RbAuF₆ (space group R-3), +1% biaxial strain in the (0001) plane | DFT-r2SCAN | average volume per atom 15.9 Å³/atom